CsMn3O6 [C2/m] by r2SCAN+U -> field gradient Vzz (Cs) -16.4 ×10²¹ V/m², field gradient's asymmetry (Cs) 0.19, quadrupole coupling size (Cs) 1.36 MHz, highest NQR line (Cs) 0.290 MHz
RhRuYB₂ [I-4m2, tetragonal] by r2SCAN -> field gradient Vzz (Rh) 13.4 ×10²¹ V/m², field gradient's asymmetry (Rh) 0.00, field gradient Vzz (B) 1.25 ×10²¹ V/m², field gradient's asymmetry (B) 0.34, quadrupole coupling size (B) 1.23 MHz, highest NQR line (B) 0.627 MHz
Ag3Mn4ZrO12 [Im-3] by r2SCAN+U -> field gradient Vzz (Zr) 0.00 ×10²¹ V/m², field gradient Vzz (O) -5.74 ×10²¹ V/m², field gradient's asymmetry (O) 0.98, quadrupole coupling size (O) 3.55 MHz, highest NQR line (O) 0.943 MHz
Ti₄ScSe₈ [C2, monoclinic] by r2SCAN -> field gradient Vzz (Sc) -0.22 ×10²¹ V/m², field gradient's asymmetry (Sc) 0.03, quadrupole coupling size (Sc) 1.19 MHz, highest NQR line (Sc) 0.254 MHz
CrCuK₂S₄ [Fddd, orthorhombic] by r2SCAN+rVV10 -> field gradient Vzz (K) 0.64 ×10²¹ V/m², field gradient's asymmetry (K) 0.24, quadrupole coupling size (K) 0.936 MHz, highest NQR line (K) 0.472 MHz, field gradient Vzz (Cu) -2.88 ×10²¹ V/m², field gradient's asymmetry (Cu) 0.31
garnet-type Cr₂Mn₃Ge₃O₁₂ by r2SCAN+U -> field gradient Vzz (O) 8.52 ×10²¹ V/m², field gradient's asymmetry (O) 0.32, quadrupole coupling size (O) 5.27 MHz, highest NQR line (O) 1.55 MHz
KCuUTe3 [Cmcm] by r2SCAN+rVV10 -> field gradient Vzz (K) 0.30 ×10²¹ V/m², field gradient's asymmetry (K) 0.14, quadrupole coupling size (K) 0.442 MHz, highest NQR line (K) 0.222 MHz, field gradient Vzz (Cu) -0.41 ×10²¹ V/m², field gradient's asymmetry (Cu) 0.17
AlFr₂Te₃O₁₂ [R-3m, rhombohedral] by r2SCAN -> field gradient Vzz (Fr) 2.52 ×10²¹ V/m², field gradient's asymmetry (Fr) 0.00, field gradient Vzz (Al) -0.46 ×10²¹ V/m², field gradient's asymmetry (Al) 0.00, quadrupole coupling size (Al) 1.63 MHz, highest NQR line (Al) 0.489 MHz
C12H10Br2N2Zn [P-1] by r2SCAN+rVV10 -> field gradient Vzz (Zn) 2.49 ×10²¹ V/m², field gradient's asymmetry (Zn) 0.55, quadrupole coupling size (Zn) 7.36 MHz, highest NQR line (Zn) 2.10 MHz
RhBa₄O₂ [Cmcm, orthorhombic] by r2SCAN+rVV10 -> field gradient Vzz (Rh) -2.98 ×10²¹ V/m², field gradient's asymmetry (Rh) 0.35, field gradient Vzz (O) -1.32 ×10²¹ V/m², field gradient's asymmetry (O) 0.71, quadrupole coupling size (O) 0.820 MHz, highest NQR line (O) 0.227 MHz
RuTa₂B₂ [P4/mbm, tetragonal] by r2SCAN -> field gradient Vzz (Ta) 8.24 ×10²¹ V/m², field gradient's asymmetry (Ta) 0.11, quadrupole coupling size (Ta) 631 MHz, highest NQR line (Ta) 135 MHz, field gradient Vzz (Ru) -1.88 ×10²¹ V/m², field gradient's asymmetry (Ru) 0.00
Zn₂AgF₆ [C2/m, monoclinic] by r2SCAN -> field gradient Vzz (Ag) 25.1 ×10²¹ V/m², field gradient's asymmetry (Ag) 0.03, field gradient Vzz (Zn) -2.46 ×10²¹ V/m², field gradient's asymmetry (Zn) 0.41, quadrupole coupling size (Zn) 7.24 MHz, highest NQR line (Zn) 2.11 MHz
Tl₂LiNaF₈ [P2/m, monoclinic] by r2SCAN -> field gradient Vzz (Na) 0.25 ×10²¹ V/m², field gradient's asymmetry (Na) 0.43, quadrupole coupling size (Na) 0.629 MHz, highest NQR line (Na) 0.324 MHz, field gradient Vzz (Li) -0.20 ×10²¹ V/m², field gradient's asymmetry (Li) 0.29
AuTlCl₄ [C2/c, monoclinic] by r2SCAN+rVV10 -> field gradient Vzz (Tl) 3.56 ×10²¹ V/m², field gradient's asymmetry (Tl) 0.39
Ga₂Pt₃Pd₂ [C2/m, monoclinic] by r2SCAN -> field gradient Vzz (Pd) 2.40 ×10²¹ V/m², field gradient's asymmetry (Pd) 0.31, quadrupole coupling size (Pd) 38.4 MHz, highest NQR line (Pd) 11.3 MHz, field gradient Vzz (Ga) 4.93 ×10²¹ V/m², field gradient's asymmetry (Ga) 0.50
LaAgO2 [R-3m] by r2SCAN -> field gradient Vzz (O) 7.12 ×10²¹ V/m², field gradient's asymmetry (O) 0.00, quadrupole coupling size (O) 4.41 MHz, highest NQR line (O) 1.32 MHz
ZrCu₂TeSe₂ [C2/m, monoclinic] by r2SCAN -> field gradient Vzz (Zr) -4.41 ×10²¹ V/m², field gradient's asymmetry (Zr) 0.64, quadrupole coupling size (Zr) 18.8 MHz, highest NQR line (Zr) 5.27 MHz, field gradient Vzz (Te) -12.3 ×10²¹ V/m², field gradient's asymmetry (Te) 0.32
Y2Cu2Si3 [Cmcm] by r2SCAN -> field gradient Vzz (Cu) -1.82 ×10²¹ V/m², field gradient's asymmetry (Cu) 0.38, quadrupole coupling size (Cu) 9.71 MHz, highest NQR line (Cu) 4.97 MHz
Sn₄Au₃AgBa₂ [P-4m2, tetragonal] by r2SCAN -> field gradient Vzz (Ba) 3.63 ×10²¹ V/m², field gradient's asymmetry (Ba) 0.07, quadrupole coupling size (Ba) 20.7 MHz, highest NQR line (Ba) 10.4 MHz, field gradient Vzz (Ag) -2.25 ×10²¹ V/m², field gradient's asymmetry (Ag) 0.00
CrK₂Cl₃F [Immm, orthorhombic] by r2SCAN+U -> field gradient Vzz (K) 0.75 ×10²¹ V/m², field gradient's asymmetry (K) 0.14, quadrupole coupling size (K) 1.10 MHz, highest NQR line (K) 0.550 MHz, field gradient Vzz (Cr) 8.57 ×10²¹ V/m², field gradient's asymmetry (Cr) 0.01
AgPt₄Ba₂As₃ [P-4m2, tetragonal] by r2SCAN -> field gradient Vzz (Ba) 0.77 ×10²¹ V/m², field gradient's asymmetry (Ba) 1, quadrupole coupling size (Ba) 4.38 MHz, highest NQR line (Ba) 2.53 MHz, field gradient Vzz (Ag) 4.79 ×10²¹ V/m², field gradient's asymmetry (Ag) 0.00
Rb4TlF5 [I4] by r2SCAN -> field gradient Vzz (Rb) 1.51 ×10²¹ V/m², field gradient's asymmetry (Rb) 0.76, quadrupole coupling size (Rb) 4.88 MHz, highest NQR line (Rb) 2.66 MHz, field gradient Vzz (Tl) -11.9 ×10²¹ V/m², field gradient's asymmetry (Tl) 0.00
C₁₆H₁₂F₃NO₄ [P-1, triclinic] by r2SCAN+rVV10 -> field gradient Vzz (N) 2.18 ×10²¹ V/m², field gradient's asymmetry (N) 0.07, quadrupole coupling size (N) 1.08 MHz, highest NQR line (N) 0.826 MHz
CuNi₃Mn [C2, monoclinic] by r2SCAN -> field gradient Vzz (Mn) 0.89 ×10²¹ V/m², field gradient's asymmetry (Mn) 0.62, quadrupole coupling size (Mn) 7.07 MHz, highest NQR line (Mn) 1.99 MHz
SnZn₄Ag₅ [P4/mmm, tetragonal] by r2SCAN -> field gradient Vzz (Sn) 6.04 ×10²¹ V/m², field gradient's asymmetry (Sn) 0.00
ZrRh2Al5 [I4/mmm] by r2SCAN -> field gradient Vzz (Zr) -1.14 ×10²¹ V/m², field gradient's asymmetry (Zr) 0.00, quadrupole coupling size (Zr) 4.85 MHz, highest NQR line (Zr) 1.45 MHz, field gradient Vzz (Rh) 0.83 ×10²¹ V/m², field gradient's asymmetry (Rh) 0.00
CuNi₃Sr₃ [Cmcm, orthorhombic] by r2SCAN -> field gradient Vzz (Cu) -4.50 ×10²¹ V/m², field gradient's asymmetry (Cu) 0.66, quadrupole coupling size (Cu) 24.0 MHz, highest NQR line (Cu) 12.8 MHz
NiZr₃Sc₃Te₂ [P-62m, hexagonal] by r2SCAN -> field gradient Vzz (Sc) -3.49 ×10²¹ V/m², field gradient's asymmetry (Sc) 0.63, quadrupole coupling size (Sc) 18.6 MHz, highest NQR line (Sc) 3.81 MHz, field gradient Vzz (Zr) -4.75 ×10²¹ V/m², field gradient's asymmetry (Zr) 0.70
In₃PdLa₆ [P2₁/m, monoclinic] by r2SCAN -> field gradient Vzz (Pd) 3.77 ×10²¹ V/m², field gradient's asymmetry (Pd) 0.44, quadrupole coupling size (Pd) 60.2 MHz, highest NQR line (Pd) 17.4 MHz
RhNa₂KBr₆ [R3, rhombohedral] by r2SCAN+rVV10 -> field gradient Vzz (K) 0.23 ×10²¹ V/m², field gradient's asymmetry (K) 0.00, quadrupole coupling size (K) 0.339 MHz, highest NQR line (K) 0.170 MHz, field gradient Vzz (Rh) 0.37 ×10²¹ V/m², field gradient's asymmetry (Rh) 0.00
AlGa₄Ca₅ [P4/mmm, tetragonal] by r2SCAN -> field gradient Vzz (Al) 0.01 ×10²¹ V/m²
CaFr₂Te₂ [Ibam, orthorhombic] by r2SCAN+rVV10 -> field gradient Vzz (Te) 1.36 ×10²¹ V/m², field gradient's asymmetry (Te) 0.31